formula & space group & case & functional & change of the net moment by a vacancy [μB] \\
\hline
Ga2Te3 & Cc & neutral Ga vacancy & r²SCAN+rVV10 & 0.31 \\
SbSiTe3 & R-3, rhombohedral & neutral Te vacancy & r²SCAN+rVV10 & 0.00 \\
InSbSe & C2/m, monoclinic & neutral Se vacancy & r²SCAN+rVV10 & 0.00 \\
AuNaSn & Pnma, orthorhombic & neutral Na vacancy & DFT (r2SCAN) & 0.00 \\
BiInTe & Pnma, orthorhombic & neutral Te vacancy & r²SCAN+rVV10 & 0.00 \\
D03 Fe3Si & - & neutral Fe vacancy & DFT (r2SCAN) & -0.25 \\
rhombohedral Bi & R-3m & neutral Bi vacancy & DFT (r2SCAN) & 0.00 \\
C2O6Ti & P2_1/c, monoclinic & neutral O vacancy & DFT (r2SCAN) & 0.00 \\